Simulation summary

Formula & Space group & Case & Method & Remark & Result \\
\hline
Ca$_{2}$ZrSnN$_{4}$ & P2/m & external pressure of 2 GPa & HSE12s & without LO-TO splitting & ω$_{max}$(Γ) 659 cm-1 \\
Hf2NbC2N & I4mm & on the lattice of Hf2ZrC2N & PBEsol+DMFT & - & max. long-lived d moment (PM state) 0.055 Bohr magnetons; largest equal-time local magnetic moment of any d shell 1.655 Bohr magnetons; quasi-particle mass in units of the bare band mass 1.040 \\